Computed values

HSE06 on r2SCAN+rVV10 geometries run on HfO2 (Pca2₁) doped with Ce at 6.25% of the cation sublattice, (111) film at -3% biaxial strain, one quasi-random Hf30Ce2O64 cell, uniform polarization reversal with the polar and spacer layers swapping roles (remark: not checked against measurements) finished: polarization switching barrier = 13.4 meV per formula unit
PBEsol run on polar orthorhombic (Pca21) ZrO2 with Al on 6.25% of the cation sites and compensating vacancies on 1.56% of the O sites, (001) film at -2% biaxial strain, one quasi-random Zr30Al2O63 cell, lowest unconstrained path found for polarization reversal in 32 formula units (remark: not checked against measurements) finished: polarization switching barrier = 28.3 meV per formula unit
r2SCAN+rVV10 run on polar orthorhombic (Pca21) ZrO2 with Ta on 12.5% of the cation sites and compensating vacancies on 3.12% of the cation sites, stress-free, one quasi-random Zr27Ta4O64 cell, uniform polarization reversal with the polar and spacer layers swapping roles (remark: not checked against measurements) finished: polarization switching barrier = 43.8 meV per formula unit, energy of the switched state referenced to the as-built state, dopants staying on the same sites = 4.1 meV per formula unit, ½ΔP on switching, c-axis component = 53.4 μC/cm2
PBEsol run on AlN (wurtzite), In content 41.7% of cation sites, stress-free, one quasi-random Al28In20N48 cell, uniform polarization reversal through the layered hexagonal structure (remark: not checked against measurements) finished: polarization switching barrier = 321.3 meV per formula unit, energy of the switched state referenced to the as-built state, dopants staying on the same sites = -1.2 meV per formula unit, ½ΔP on switching, c-axis component = 123.3 μC/cm2
LDA run on wurtzite AlN with Ca on 25% of the cation sites and Ta on 12.5% of the cation sites, stress-free, one quasi-random Al30Ca12Ta6N48 cell, lowest unconstrained path found for polarization reversal in 48 formula units (remark: not checked against measurements) finished: polarization switching barrier = 53.7 meV per formula unit
HSE06 on r2SCAN+rVV10 geometries run on (Sr, Sn)-codoped w-AlN with Sr on 4.17% and Sn on 4.17% of cation sites, stress-free, one quasi-random Al44Sr2Sn2N48 cell, lowest unconstrained path found for polarization reversal in 48 formula units (remark: not checked against measurements) finished: polarization switching barrier = 80.7 meV per formula unit
r2SCAN run on wurtzite AlN, (0001) film at -1% biaxial strain, uniform polarization reversal through the layered hexagonal structure (remark: not checked against measurements) finished: polarization switching barrier = 522.8 meV per formula unit
HSE06 on r2SCAN+rVV10 geometries run on Cd-doped polar orthorhombic Hf0.5Zr0.5O2 (Pca2₁) with Cd on 6.25% of cation sites and charge-compensating vacancies on 3.12% of O sites, stress-free, one quasi-random Hf15Zr15Cd2O62 cell, uniform polarization reversal through the tetragonal structure (remark: not checked against measurements) finished: polarization switching barrier = 43.7 meV per formula unit
PBEsol run on Ga0.75Sc0.25N (wurtzite), In content 2.08% of cation sites, stress-free, one quasi-random Ga35Sc12InN48 cell, uniform polarization reversal through the layered hexagonal structure (remark: not checked against measurements) finished: polarization switching barrier = 248.3 meV per formula unit, energy of the switched state referenced to the as-built state, dopants staying on the same sites = 3.2 meV per formula unit, ½ΔP on switching, c-axis component = 121.3 μC/cm2
PBEsol run on polar orthorhombic (Pca21) Hf0.5Zr0.5O2 with Bi on 18.8% of the cation sites and compensating vacancies on 4.69% of the O sites, stress-free, one quasi-random Hf13Zr13Bi6O61 cell, lowest unconstrained path found for polarization reversal in 32 formula units (remark: not checked against measurements) finished: polarization switching barrier = 42.3 meV per formula unit
HSE06 on r2SCAN+rVV10 geometries run on wurtzite GaN with Zn on 6.25% of the cation sites and Mo on 2.08% of the cation sites, stress-free, one quasi-random Ga44Zn3MoN48 cell, lowest unconstrained path found for polarization reversal in 48 formula units (remark: not checked against measurements) finished: polarization switching barrier = 100.2 meV per formula unit
PBEsol run on polar orthorhombic (Pca21) HfO2 with La on 12.5% of the cation sites and W on 6.25% of the cation sites, stress-free, one quasi-random Hf26La4W2O64 cell, uniform polarization reversal with the polar and spacer layers swapping roles (remark: not checked against measurements; another path to the same state is lower) finished: polarization switching barrier = 53.2 meV per formula unit
HSE06 on r2SCAN+rVV10 geometries run on wz-AlN:Sc (25 at.% of cations) with Sc in unbroken [0001] columns, stress-free, Al36Sc12N48 cell, lowest unconstrained path found for polarization reversal in 48 formula units (remark: not checked against measurements) finished: polarization switching barrier = 73.4 meV per formula unit
LDA run on polar orthorhombic (Pca21) ZrO2 with Sc on 3.12% of the cation sites and Ta on 3.12% of the cation sites, stress-free, one quasi-random Zr30ScTaO64 cell, uniform polarization reversal through the tetragonal structure (remark: not checked against measurements) finished: polarization switching barrier = 40.4 meV per formula unit, energy of the switched state referenced to the as-built state, dopants staying on the same sites = 0.0 meV per formula unit, ½ΔP on switching, c-axis component = 56.5 μC/cm2
r2SCAN+rVV10 run on Ba-doped polar orthorhombic HfO2 (Pca2₁) with Ba on 3.12% of cation sites and charge-compensating vacancies on 1.56% of O sites, (111) film at -3% biaxial strain, one quasi-random Hf31BaO63 cell, uniform polarization reversal with oxygen crossing the cation planes, through Pbcm (remark: not checked against measurements) finished: polarization switching barrier = 123.6 meV per formula unit, energy of the switched state referenced to the as-built state, dopants staying on the same sites = -9.6 meV per formula unit, ½ΔP on switching, c-axis component = 61.5 μC/cm2, Ps (⊥ film plane) = 37.0 μC/cm2
r2SCAN+rVV10 run on La-doped polar orthorhombic Hf0.5Zr0.5O2 (Pca2₁) with La on 6.25% of cation sites and charge-compensating vacancies on 1.56% of O sites, (001) film at +2% biaxial strain, one quasi-random Hf15Zr15La2O63 cell, uniform polarization reversal with oxygen crossing the cation planes, through Pbcm (remark: not checked against measurements) finished: polarization switching barrier = 145.7 meV per formula unit, energy of the switched state referenced to the as-built state, dopants staying on the same sites = 7.4 meV per formula unit, ½ΔP on switching, c-axis component = 68.7 μC/cm2
r2SCAN+rVV10 run on polar orthorhombic (Pca21) ZrO2 with Sc on 12.5% of the cation sites and F on 6.25% of the anion sites, stress-free, one quasi-random Zr28Sc4O60F4 cell, uniform polarization reversal with the polar and spacer layers swapping roles (remark: not checked against measurements) finished: polarization switching barrier = 77.6 meV per formula unit, energy of the switched state referenced to the as-built state, dopants staying on the same sites = 57.7 meV per formula unit, ½ΔP on switching, c-axis component = 49.9 μC/cm2
r2SCAN run on (Mg, Ta)-codoped w-AlN with Mg on 25% and Ta on 12.5% of cation sites, (0001) film at -2% biaxial strain, one quasi-random Al30Mg12Ta6N48 cell, uniform polarization reversal through the layered hexagonal structure (remark: not checked against measurements) finished: polarization switching barrier = 379.8 meV per formula unit, energy of the switched state referenced to the as-built state, dopants staying on the same sites = -0.6 meV per formula unit, ½ΔP on switching, c-axis component = 132.9 μC/cm2
r2SCAN run on Zn-doped polar orthorhombic Hf0.5Zr0.5O2 (Pca2₁) with Zn on 3.12% of cation sites and charge-compensating vacancies on 1.56% of O sites, stress-free, one quasi-random Zr16Hf15ZnO63 cell, uniform polarization reversal with the polar and spacer layers swapping roles (remark: not checked against measurements; another path to the same state is lower) finished: polarization switching barrier = 75.3 meV per formula unit
PBEsol run on ZnO (wurtzite), Be content 25% of cation sites, stress-free, one quasi-random Zn36Be12O48 cell, uniform polarization reversal through the layered hexagonal structure (remark: not checked against measurements) finished: polarization switching barrier = 184.0 meV per formula unit, energy of the switched state referenced to the as-built state, dopants staying on the same sites = -2.7 meV per formula unit, ½ΔP on switching, c-axis component = 92.8 μC/cm2
r2SCAN+rVV10 run on AlN (wurtzite), In content 33.3% of cation sites, (0001) film at -3% biaxial strain, one quasi-random Al32In16N48 cell, lowest unconstrained path found for polarization reversal in 48 formula units (remark: not checked against measurements) finished: polarization switching barrier = 101.0 meV per formula unit
HSE06 on r2SCAN+rVV10 geometries run on polar orthorhombic (Pca21) ZrO2 with Lu on 12.5% of the cation sites and Ta on 12.5% of the cation sites, stress-free, one quasi-random Zr24Lu4Ta4O64 cell, uniform polarization reversal through the tetragonal structure (remark: not checked against measurements) finished: polarization switching barrier = 36.8 meV per formula unit
r2SCAN+rVV10 run on wurtzite GaN with Sr on 25% of the cation sites and Sn on 25% of the cation sites, stress-free, one quasi-random Ga24Sr12Sn12N48 cell, lowest unconstrained path found for polarization reversal in 48 formula units (remark: not checked against measurements; a structure has almost no gap, so the k-mesh may be too coarse) finished: polarization switching barrier = 41.2 meV per formula unit
LDA run on polar orthorhombic (Pca2_1) ZrO2, Al on 6.25% of cation sites, Ce on 3.12% of cation sites, compensating O vacancies on 1.56% of O sites, stress-free, one quasi-random Zr29Al2CeO63 cell, uniform polarization reversal with the polar and spacer layers swapping roles (remark: not checked against measurements) finished: polarization switching barrier = 29.4 meV per formula unit, energy of the switched state referenced to the as-built state, dopants staying on the same sites = 16.8 meV per formula unit, ½ΔP on switching, c-axis component = 47.2 μC/cm2
PBEsol run on wurtzite GaN with Sc on 58.3% of the cation sites, stress-free, one quasi-random Sc28Ga20N48 cell, lowest unconstrained path found for polarization reversal in 48 formula units (remark: not checked against measurements) finished: polarization switching barrier = 17.9 meV per formula unit
r2SCAN+rVV10 run on B-doped wurtzite AlN with B on 16.7% of cation sites, filling adjacent (0001) planes one after another, stress-free, Al40B8N48 cell, uniform polarization reversal through the layered hexagonal structure (remark: not checked against measurements) finished: polarization switching barrier = 372.8 meV per formula unit, energy of the switched state referenced to the as-built state, dopants staying on the same sites = -0.1 meV per formula unit
HSE06 on r2SCAN+rVV10 geometries run on polar orthorhombic (Pca2_1) ZrO2, Al on 6.25% of cation sites, Ga on 6.25% of cation sites, compensating O vacancies on 3.12% of O sites, stress-free, one quasi-random Zr28Al2Ga2O62 cell, uniform polarization reversal with oxygen crossing the cation planes, through Pbcm (remark: not checked against measurements; the polar phase is strongly distorted; includes an atom's hop to another site) finished: polarization switching barrier = 166.0 meV per formula unit